First-principles data

According to HSE06 hybrid DFT, Cu8SiGe3 (No. 107) (remark: doubtful: it includes the strain energy of another functional's geometry) has an excess enthalpy over a mechanical mixture of P4/nmm Cu2Ge and P4/nmm Cu2Si of 2.825 meV atom⁻¹.